Compound  Space group  Theory  Magnetization M [μB/atom]
CsAgPSe3  P21/c  r2SCAN+rVV10  0.00
Pb7Sn8NbTe16  Cm  r2SCANh  0.09
TiFe<sub>6</sub>Ga<sub>6</sub>  Immm  DFT-r2SCAN  1.06
rocksalt thorium monophosphide  -  DFT-r2SCAN  0.00
B2 PdAl  -  DFT-r2SCAN  0.00
Cs<sub>4</sub>OsO<sub>4</sub>  C2/m  DFT-r2SCAN  0.00
Sc<sub>2</sub>Co<sub>5</sub>GaB<sub>2</sub>  P4/mbm  DFT-r2SCAN  0.00
chalcopyrite cadmium tin arsenide  I-42d  r2SCANh  0.00
wurtzite ZnS  P63mc  DFT-r2SCAN  0.00
SrCo<sub>12</sub>O<sub>19</sub>  P6<sub>3</sub>/mmc  DFT-r2SCAN  0.00
KLi2Cu3As2  R-3m  DFT-r2SCAN  0.00
NaMgBO<sub>3</sub>  C2/c  DFT-r2SCAN  0.00